Simulation summary

silicon carbide (SiC) (P3m1), (11-20)-oriented surface, 7.7 Å thick film by DFT-PBE (remark: doubtful: it includes the strain energy of another functional's geometry) => surface energy 2.60 J/m²; vs lab value: SiC (phase not stated): mean surface energy = 2.8 J/m² (ceramic)
PdPtCd4Zn2 (Pmm2), neutral Zn vacancy (next to 8 Cd, 2 Pd and 2 Zn), 32-atom cell by r²SCAN+rVV10 => density of states within about 0.4 eV of the Fermi level 0.331 states/eV per atom